Calculated properties

r²SCAN+rVV10 gives the reaction CH3* → CH2* + H* (decomposition of an adsorbed fragment; the group's H moves to a surface P atom that is three or more bonds from its site, and its C atom bonds to a surface Ga atom that is two bonds from its site) at two bonded surface atoms (Ga-CH3 and P-H) on otherwise clean GaP(110) (1.25 nm² cell) a length of the newly formed H–P bond in the product of 1.41 angstrom and a length of the newly formed C–Ga bond in the product of 2.09 angstrom.